Computed values

a Ge dangling bond (backed by three Ge) with B in place of the Ge near the interface of HfO2 on Ge(001) (0.6 Å into the Ge from interface 2, the lower (001) face of Ge against HfO2) was studied in hybrid DFT (HSE06) (remark: one site in one model; not checked against measurements), where its passivation reaction energy (negative if exothermic) exchanging atoms with α-rhombohedral B and Ge (Fermi level at mid-gap of Ge) equals 1.47 eV.